{"compound": "Nb2Ag", "space_group": "Fmmm, no. 69", "system": "in the unit cell of Nb2Cu", "method": "HSE06", "calculated E_gap [eV]": 0.00}
{"compound": "Sn2O3", "space_group": "P2_1/c, no. 14", "method": "LDA", "calculated E_gap [eV]": 1.20}